| formula | symmetry | system | functional | remark | result |
|---|---|---|---|---|---|
| AlBi3O6 | R3 | (0001)-plane biaxial strain: +3% | PBE0@PBE | - | calculated band-gap energy 3.97 eV |
| TiZrHf2S8 | I-42m | - | SevenNet-0 (machine-learned potential) | without LO-TO splitting | ω_max(Γ) 348 1/cm |
| Ti3NiAl2C | Fd-3m | - | DFT (PBE) | - | magnetization M 0.00 μB/atom |
| NiCrSb | P-62m | (0001)-plane biaxial strain: +0.5% | DFT (PBEsol) | - | magnetization M 1.04 μB/atom |
| LaLuO3 | P3m1 | +1.2% biaxial strain in the (0001) plane | TPSS | - | strain-induced change in total energy 3.200 meV per atom; average in-plane stress (tensile positive) 3.032 GPa |
| Ti2HfSr3O9 | P-3m1 | - | DFT-LDA | - | hole effective mass (harmonic mean over directions) 1.154 m0 |
| TaSi3C4 | P3m1 | -0.8% uniaxial strain along [0001] | DFT (PBE) | - | a-axis lattice constant 3.169 Å; cell parameter along the c axis 10.53 Å; ρ_calc 5.678 g/cc; nearest-neighbor distance averaged over all atoms 1.924 Å; minimum first-shell coordination distance d_min of Ta 2.041 Å; longest Ta–X distance (X = first-shell neighbor) 2.163 Å |
| Zn2CdMgO4 | Pmm2 | (100)-plane biaxial strain: -3% | DFT-LDA | - | me* 0.17 m0 |